Computed values

r2SCAN+rVV10 gives a surface Ta atom (bonded to 10 Ta, and to Ru of the adsorbate; level with the adsorbate-free surface's top heavy atom; one of 2 alike) beside the adsorbed product of the step RuCp2 → Ru(C5H5)* + C5H5* on bare Ta(110) (coverage 0.81 per nm²) (remark: the product may have lower forms) a lower end of the Ta–Ta bond-length range of 2.74 Å, a maximum bond distance r<sub>max</sub>(Ta–Ta) of 3.52 Å and a distance from surface Ta to the bonded Ru atom of the adsorbate of 2.46 Å.